Compound & System & Method & Integrated spin magnetization in the atom's Voronoi volume [electrons] \\
\hline
Si & Zn$_{Si}$–N$_{Si}$ pair, charge 0, spin 1/2, about Cs symmetry, nucleus: Si with 4 Si at 2.36 to 2.37 Å, 3.85 Å from the atom with the most spin, mean of 2 alike & DD-PBE0 on HSE06 geometries & 0.017 \\